| formula | symmetry | theory | remark | electron effective mass m* [m0] |
|---|---|---|---|---|
| Hf2TiSeS5 | P1 | rVV10 | doubtful | 0.68 |
| AlGa2ScN4 | No. 111 | mBJ | - | 0.32 |
| Rb2AuCl | R-3m | SG4 | - | 0.44 |
| GaIn3As3Sb | No. 160 | HSE06 | - | 0.02 |